First-principles data

Fe4PdPt3 (I4/mmm) by PBEsol+SOC => density of states within about 0.2 eV of the Fermi level 0.694 states/eV per atom, largest spin moment on one atom 2.912 μB, largest orbital moment on one atom, in size 0.069 μB